Within HSE, interstitial C in wurtzite AlN in P63mc (charge +1, spin 1/2, about Cs symmetry, nucleus: Al with 4 N at 1.85 to 1.91 Å, 1.91 Å from the atom with the most spin) (remark: the isotropic part lacks core polarization) is found to have a ²⁷Al Fermi contact coupling A_iso of -5.84 MHz and an axial part b of the aluminum-27 hyperfine interaction (A∥ = A_iso + 2b) of -0.70 MHz.